[HISS] interstitial Cl in amorphous Ga2O3, at a site where it rests at charge -1 as a chloride ion, with Cl bonded to Ga at 2.38 Å, Ga at 2.54 Å, Fermi level at the conduction band minimum, against ½Cl2 (remark: a learned potential made the glass; not checked against measurements; one site in one model): E^f (q = -1) = -1.78 eV
[r²SCAN] interstitial O in amorphous In-Ga-Zn oxide (In:Ga:Zn = 4:1:1), at a site where it rests at charge 0 as a peroxide ion, with O bonded to Zn at 2.04 Å, In at 2.20 Å, In at 2.46 Å, and O bonded to In at 2.10 Å, In at 2.35 Å (remark: a learned potential made the glass; not checked against measurements, and a related check on crystals missed; the RPA puts such levels lower in energy; one site in one model): (0/-2) defect level below the bottom of the conduction band = 0.59 eV
[ωB97M-V//ωB97X-D3(BJ)] gas-phase dissociation AlMe2(AsH3)⁻ → AlMe2⁻ + AsH3 (remark: not checked against measurements): 0 K dissociation energy = 0.10 eV
[transition-state theory on optB88-vdW//r²SCAN+rVV10 (no better than guessing on published processes)] amorphous Si3N4 with 4.3 NH2 and 4.3 NH per nm² versus amorphous SiO2 with 4.1 OH per nm², initial uptake of tricarbonyl(trimethylenemethane)ruthenium with no inhibitor, precursor at 10 Pa (remark: r2SCAN+rVV10 missed its lab check on sticking probabilities; first steps on ideal surfaces, not a film's selectivity; one patch of a glass that a learned potential made; the limits are for a further step that takes 1 s or no time; the reference surface relaxed to a lower form; the slab has a lower form; this approach missed its lab check on selectivity): lower limit of log10 of the uptake rate on Si3N4 over that on SiO2 at 150 °C = -7.1, lower limit of log10 of the uptake rate on Si3N4 over that on SiO2 at 250 °C = -7.1, lower limit of log10 of the uptake rate on Si3N4 over that on SiO2 at 350 °C = -5.7, upper end of the estimated range of log10 of the Si3N4-to-SiO2 uptake rate ratio at 150 °C = -2.3, upper end of the estimated range of log10 of the Si3N4-to-SiO2 uptake rate ratio at 250 °C = 0.5, upper end of the estimated range of log10 of the Si3N4-to-SiO2 uptake rate ratio at 350 °C = 2.6
[transition-state theory on optB88-vdW//r²SCAN+rVV10] clean Mo(110), reaction [C4H9S]* + Ru(EtCp)2 → EtCp* + [C4H9S]Ru(EtCp) (Ru(EtCp)2 = bis(ethylcyclopentadienyl)ruthenium) at a full inhibitor layer of butanethiol (bound by BuSH → C4H9S* + ½ H2; 5.9 per nm²), 1.54 nm² cell, gas at 10 Pa (remark: not checked against measurements; a structure isn't fully relaxed; an inhibitor lifts off the surface, over an unknown barrier; from a constrained structure, not a true saddle; with estimated vibrations): lg(k/s⁻¹) for the reaction starting from the adsorbed state, 250 °C = -71.9
[r²SCAN+rVV10] disordered RuO2 adlayer on Ru(0001) with surface OH coverage of 3.8 per nm² (model of native RuOx on Ru), reaction Ru(tmm)(CO)3 → C7H5O3Ru* + H* (by C-H scission; Ru(tmm)(CO)3 = tricarbonyl(trimethylenemethane)ruthenium), 1.57 nm² cell (remark: one patch of a glass that a learned potential made): Bader charge of the reacting Ru atom at the transition state = 1.37 e, Bader charge of the reacting O atom at the transition state = -1.11 e, Bader charge of the reacting C atom at the transition state = -0.43 e, Bader charge of the reacting H atom at the transition state = 0.48 e
[r²SCAN+rVV10] vacancy-compensated, anion-doped Pca2₁ ZrO2 with N on 3.12% of anion sites and 1.56% of O sites empty, stress-free, Zr32O61N2 cell, uniform polarization reversal with the polar and spacer layers swapping roles (remark: not checked against measurements): polarisation switching barrier = 49.1 meV per formula unit, energy of the polarization-reversed state with respect to the starting state, for a fixed dopant arrangement = 32.7 meV per formula unit, half of the polarisation reversal 2P_s along the c-axis = 50.7 μC cm⁻²
[r²SCAN-D4/SMD//B3LYP-D4 with no outer waters] formation of [Ru(C2H8N2)(H2O)4]³⁺ from [Ru(H2O)6]³⁺ and C2H8N2 in aqueous solution with release of 2 H2O, ligand, in any protonation state: ethylenediamine (remark: the same calculation in ωB97M-V/SMD missed its lab check; the method's mean absolute error on like measurements is 8.8 log units): log K for binding at 25 °C = 29.5
[rev-vdW-DF2] reaction CH3N* → CH2N* + H* on Si-terminated ZrSi2(021) (axes c < a < b) (remark: this method missed its lab check): forward barrier E_a,fwd, referenced to the adsorbed reactant = 0.86 eV
[rev-vdW-DF2//r²SCAN+rVV10] amorphous TiO2 with 4.1 OH per nm², reaction O-H* + Ru(EtCp)2 → O-Ru(EtCp)* + EtCpH (Ru(EtCp)2 = bis(ethylcyclopentadienyl)ruthenium) at a full inhibitor layer of 3-hexyne (bound by hexyne + H* → C6H11*; 2.7 per nm²), less one molecule per cell,, 1.46 nm² cell (remark: not checked against measurements; one patch of a glass that a learned potential made; the separated products may be too high): overall energy change of reaction from isolated reactants to isolated products = 1.48 eV
[RPBE on r²SCAN+rVV10 geometries] one Na adatom on free-standing monolayer h-BN with a four-atom hole (one N and its three neighbours) whose 6 rim atoms each carry one H (remark: not checked against measurements): through-sheet diffusion barrier from where the atom lands = 1.26 eV
[RPBE on rescaled PBEsol geometries] Cu [Fm-3m], solute Mo on the (100) surface, unreconstructed, with the step along [011], on the vicinal (9 -1 1) surface with terraces 11.4 Å wide, one Mo per 7.6 Å of step, with Mo in place of a step-edge Cu atom (remark: relaxed with another moment than this method's): local magnetic moment on Mo = 2.8 Bohr magnetons
[HSE06 ΔSCF] a-Al2O3 on a-InGaZn4O7, O atom (bonded to 1 Si at 1.65 Å, 1 Ga at 1.90 Å and 1 Zn at 2.17 Å; bonded to the added Si; 3.9 Å into the amorphous InGaZn4O7 from the interface) at Si on Zn's site with added H (charge +1; 2.6 Å into the amorphous InGaZn4O7 from the interface) in a stack (remark: atoms' shifts narrowly missed their lab check; one small model of the interface; includes a wider rearrangement of the stack): O 1s core-level shift (CLS) referenced to the same atom in the defect-free cell = 2.13 eV
[ωB97M-V//ωB97X-D3(BJ)] MoHCl3⁻ formation by gas-phase elimination of atomic Cl from MoHCl4⁻ (remark: not checked against measurements): 0 K dissociation energy = 3.30 eV
[PBEsol + Boltzmann transport with a constant mean free path] Mg2Ru5B4 [Pbam], r2SCAN structure, axes c < a < b (remark: not checked against measurements): transverse Lorentz-force magnetoresistance Δρ/ρ (mean over three axes, B × MFP = 100 T nm) = 3.0 %, transverse Lorentz-force magnetoresistance Δρ/ρ (mean over three axes, B × MFP = 1000 T nm) = 53 %, longitudinal orbital MR (three-axis average, field × mean free path = 100 T nm) = 0.91 %, longitudinal orbital MR (three-axis average, field × mean free path = 1000 T nm) = 15 %
[HSE] intermetallic LaZn2 [No. 74], r2SCAN structure, axes a < c < b: G/A (ballistic) across (001) = 0.463 ×10¹⁵ S/m², G/A (ballistic) across (100) = 0.492 ×10¹⁵ S/m², G/A (ballistic) across (010) = 0.526 ×10¹⁵ S/m², G/A (ballistic) across (110) = 0.534 ×10¹⁵ S/m², G/A (ballistic) across (101) = 0.488 ×10¹⁵ S/m², G/A (ballistic) across (011) = 0.509 ×10¹⁵ S/m²
[RPBE//rev-vdW-DF2] the reaction Al(CH3O)* → Al* + CH3O* on Al-terminated Al3Ta(110) (remark: this method puts whole depositions too far uphill): ΔE of reaction with adsorbates at infinite separation = -0.36 eV
[ωB97M-V//ωB97X-D3(BJ)] the gas-phase dissociation GaMe2(OPh)⁺ → GaMe2 + OPh⁺ (remark: not checked against measurements): 0 K dissociation energy = 4.54 eV
[HSE06 on r²SCAN geometries] amorphous In-Ga-Zn oxide (In:Ga:Zn = 1:4:1), O atom (bonded to 1 In, 1 Ga and 2 Zn; 3.33 Å from the defect) at an O vacancy holding two H (charge 0; as two H on metals; the missing O was bonded to 3 Ga; nearest metals Ga at 1.8 Å, Ga at 2.0 Å, Ga at 2.4 Å, Ga at 2.8 Å and Zn at 3.2 Å) (remark: such values missed their lab check; a learned potential made the glass): NQCC C_Q for ¹⁷O = -3.07 MHz
[PBEsol with spin–orbit coupling + Boltzmann transport] bcc W(100) with a single S adatom per supercell, 161 Å² surface cell (remark: the same calculation in r2SCAN missed its lab check; the bare face reconstructs in this cell): fraction of drift momentum lost in surface scattering, 1 - p (0 if specular) = 0.578, thickness-normalized surface resistivity contribution, Δρ·t per surface, thick film = 11.69 μΩ cm nm, diffuse scattering cross-section per defect, σ_diff = 25.0 Å², excess ρ·t over the clean surface for a normalized defect density of 1 nm⁻² = 5.05 μΩ cm nm
[PBE0-D3(BJ)/SMD//B3LYP-D4 with 12 explicit outer waters] formation of [In(C8H5O4)(OH)(H2O)4]⁺ and H2O from [In(H2O)6]³⁺ and C8H4O4²⁻ in aqueous solution, ligand, in any protonation state: phthalate (remark: the same calculation in ωB97M-V/SMD missed its lab check; the method's mean absolute error on like measurements is 2.2 log units): log K for binding at 25 °C = 7.4
[GGA-PBEsol] InP [F-43m], under a constant hydrostatic pressure of 4 GPa, in shear on (111) along [11-2], other stresses relaxed, stress and strain counted from the hydrostatic state (remark: not checked against measurements): ideal shear strength (ISS) taken as the first peak in true stress = 3.25 GPa, engineering shear strain at peak shear stress = 28 %
[CCSD(T)//ωB97X-D3(BJ)] polar dissociation of an isolated RhOI2 molecule by electron impact to isomerized RhI2⁺ and O⁻ (remark: not checked against measurements; some of this molecule's thresholds have a large triples correction): thermodynamic threshold (T = 0 K) = 11.27 eV
[DFT-LDA] polar orthorhombic (Pca21) Hf0.5Zr0.5O2 with Al on 12.5% of the cation sites and W on 6.25% of the cation sites, stress-free, one quasi-random Hf13Zr13Al4W2O64 cell (remark: not checked against measurements): a-axis lattice constant = 5.178 angstrom, unit-cell parameter b = 4.935 angstrom, c-axis lattice constant = 4.973 angstrom